Calculated properties

formula; space group; case; functional; remark; result
NiAl; Pm-3m; Ag migration by the vacancy mechanism, on Al's site, paired with a vacancy of Al, rich limits set by the pure elements or spontaneous vacancies, ignoring other compounds; PBEsol on r2SCAN geometries; "the same calculation in r2SCAN missed its lab check; diffusion in real samples may be far faster"; "activation energy of diffusion with equilibrium vacancies (Ni-rich) 3.01 eV; activation energy of diffusion with equilibrium vacancies (Al-rich) 4.13 eV"
alpha-Al2O3; R-3c; H_i-Cl_O, in its lowest form at each charge; r2SCAN meta-GGA; not checked against measurements; "relaxation volume (charge 0) 16.6 Å³; slope of the formation energy with tensile biaxial strain in the (001) plane (charge 0) -514 meV/%; slope of the formation energy with tensile strain under uniaxial stress along [100] (charge 0, minimum over orientations) -199 meV/%; slope of the formation energy with tensile strain under uniaxial stress along [100] (charge 0, maximum over orientations) -162 meV/%"
single Au atom on suspended pristine single-layer h-BN, 6% biaxial tension applied; -; at the transition state for passing through; r2SCAN+rVV10; -; "distance from the sheet's mid-plane 1.24 Å; Bader charge of Au 0.02 e; Hirshfeld moment of Au 0.39 μB; net spin moment 1 μB; shortest Au-B distance 2.08 Å; shortest Au-N distance 2.16 Å"
gas-phase bond fission of GaCl2(NH3) yielding GaCl(NH3) + Cl; -; -; ωB97M-V//ωB97X-D3(BJ); not checked against measurements; bond dissociation energy at 0 K 2.50 eV
process TaHCl2(g) + e⁻ → TaHCl(g) + Cl⁺(g) + 2e⁻; -; -; PBE0-D3(BJ)//ωB97X-D3(BJ); "not checked against measurements; a ground state's spin is unsure"; thermochemical threshold energy at 0 K 18.21 eV
a-SiCN:H with 21 at.% H (modeled as Si46N32C26H28); -; one Ne atom, at one cell's bottleneck, in a ring of 11 Si, 5 C and 6 N atoms, centred 1.83 Å from the nearest atom of the undisturbed glass, closest contact Ne to H 1.97 Å; PBE0-D3(BJ) on r2SCAN+rVV10 geometries; "not checked against measurements; the glass is a bond-switching model"; "barrier to permeation (highest point of the easiest path through the glass, relative to the free gas) 0.28 eV; barrier to diffusion (highest point of the easiest path through the glass, relative to the lowest site) 0.36 eV"
the gas-phase reaction CrO2Cl2 → CrOCl2 + O; -; -; CCSD(T)//PBE0-D3(BJ); "not checked against measurements; the program warned about an electronic state; a large T1 diagnostic"; bond dissociation enthalpy at 298 K 393.9 kJ/mol
S-doped Σ5 (210)[001] symmetric tilt grain boundary in fcc Ir; -; 1.21 solute atoms per nm²; r2SCAN meta-GGA; this method missed its lab check; segregation energy from its most stable site in bulk Ir (negative if bound) (most stable site) -2.00 eV
BN; F-43m; intrinsic-type stacking fault on the (111) plane, with 2×10²⁰ free holes per cm³; HSE06 on r2SCAN geometries; not checked against measurements; fault energy 207 mJ/m²
SF6 adsorbed on the clean TiN(100) surface; -; coverage 0.86 per nm², reacted: split into SF2 (unbound) and 4 × F (on Ti), 4 S-F bonds opened; vdW-DF2; the same calculation in r2SCAN+rVV10 missed its lab check; reactive adsorption energy from the gas (negative if exothermic) -10.02 eV
dissociative (e,2e) ionization of gas-phase Ni(CO)2(PH3) to PH3⁺ and neutral Ni(CO)2; -; -; PBE0-D3(BJ)//ωB97X-D3(BJ); not checked against measurements; thermochemical threshold energy at 0 K 10.91 eV
H_O (one H on an O site) in amorphous In-Ga-Zn oxide with In:Ga:Zn = 1:4:1; -; Fermi level at the conduction band minimum, against ½O2 and ½H2; HSE06 (relaxed in HSE06); "a learned potential made the glass; not checked against measurements"; standard deviation over sites of the formation energy (charge +1) 0.35 eV
Sc-doped wurtzite GaN with Sc on 50% of cation sites; -; (0001) film at 0% biaxial strain, one quasi-random Ga24Sc24N48 cell, uniform polarization reversal through the layered hexagonal structure; r2SCAN meta-GGA; -; spontaneous polarization (half the charge switched along c) 102.9 μC/cm²
O-deficient, Er-doped monoclinic ZrO2 (P21/c), 12.5% of cation sites holding Er and 3.12% of O sites empty for charge neutrality; -; stress-free, one quasi-random Zr28Er4O62 cell; r2SCAN+rVV10; not checked against measurements; "shortest edge of the pseudocubic cell 5.175 Å; middle edge of the pseudocubic cell 5.234 Å; longest edge of the pseudocubic cell 5.327 Å"
Ta in place of one Al atom 1.1 Å below the Al-terminated Al3Ti(110) surface; -; -; r2SCAN+rVV10 on rescaled rev-vdW-DF2 geometries; the same calculation in rev-vdW-DF2 missed its lab check on pure metals; "substitution energy (Ta taken from solid Ta, Al returned to solid Al) 0.65 eV; segregation energy (from the like site 4.0 Å deep, negative if this site is favored) 0.03 eV"
amorphous InGaZnO_x (In/Ga/Zn molar ratio 3/1/1); -; "O atom (bonded to 2 In and 2 Zn; 3.29 Å from the defect) at interstitial H (charge +1; as a hydroxyl; nearest metals Zn at 2.4 Å, Zn at 2.4 Å, In at 2.6 Å, Zn at 2.8 Å and Zn at 2.9 Å)"; r2SCAN meta-GGA; "not checked against measurements; a learned potential made the glass; without the cell's charged background, about 0.2 eV higher per unit of positive charge; with the core hole its sign may differ"; "initial-state O 1s binding-energy shift (relative to its element's mean in the defect-free film) 0.15 eV; initial-state O 1s binding-energy shift (relative to the same atom without the defect) 0.12 eV"
the reaction CH3OH* → CH3O* + H* on Pt(111); -; -; r2SCAN+rVV10//rev-vdW-DF2; not checked against measurements; reaction energy (each species adsorbed separately) 0.28 eV
gas-phase reaction Hf(CH3O)(MeCp)2(CH3) + cyclo[NHSiH2NHSiH2] → Hf(cyclo[NSiH2NHSiH2])(CH3O)(MeCp)2 + CH4; -; "second reactant: a molecular model of a silazane ring of two Si; surface modeled: silicon nitride"; ωB97M-V//ωB97X-D3(BJ); -; "Eckart tunneling factor at the highest transition state (100 °C) 2.3; Eckart tunneling factor at the highest transition state (200 °C) 1.7; Eckart tunneling factor at the highest transition state (300 °C) 1.4; Eckart tunneling factor at the highest transition state (400 °C) 1.3"
monoclinic ZrO2; P21/c; As_Zr center, charge -2, spin 1/2, about C1 symmetry, nucleus: O with 3 Zr at 2.06 to 2.17 Å, 3.34 Å from the atom with the most spin; DD-PBE0 on HSE06 geometries; "this charge is never the stable one; the sign means little, as η is near 1"; quadrupole coupling eQVzz/h of ¹⁷O -0.68 MHz
elementary step *AlH(N(CH3)3) → *AlH + *N(CH3)3 on the (111) surface of rhodium; -; -; r2SCAN+rVV10//rev-vdW-DF2; "this method puts whole depositions too far uphill; the slab's lower magnetic state isn't used"; reaction energy (each species adsorbed separately) 0.44 eV
tetragonal SnO2 (P42/mnm) doped with 8.6×10²⁰ cm⁻³ Mo (3.12% of the Sn sites); -; periodic array of neutral dopants, at the undoped r2SCAN lattice, no spin-orbit coupling; r2SCAN meta-GGA; "not checked against measurements; dopant states pin the Fermi level, so the carrier count is an estimate"; "magnetic moment per dopant 1.93 μB; magnetic moment on Mo 1.62 μB; magnetic moment on Mo's neighbors 0.01 μB"
C2H5* → C2H4* + H* on the Si-terminated TaSi2(10-12) surface; -; -; rev-vdW-DF2; this method missed its lab check; activation barrier from the adsorbed reactant 1.13 eV
adsorbed OH on ε-TaN(10-11) (N termination); -; -; r2SCAN+rVV10//rev-vdW-DF2; the same calculation in rev-vdW-DF2 missed its lab check; formation energy (against H2O(g) and H2(g)) -2.33 eV
V_O near the a-Al2O3/a-SiO2 interface; -; 1.2 Å into the amorphous Al2O3 from interface 2, at a site bonded to 2 Al; HISS; "one site in one model; a metastable level in HSE06; the same calculation in HSE06 missed its lab check"; transition level above valence band of amorphous Al2O3 (+1/0) 3.01 eV